* ferroelectric orthorhombic ZrO₂: SevenNet-l3i5 (machine-learned potential) energy relative to the fluorite phase -46.09 meV/atom
* rutile HfO₂ (P4₂/mnm): GGA-PBE (remark: doubtful: it includes the strain energy of another functional's geometry) energy relative to the fluorite phase -69.59 meV/atom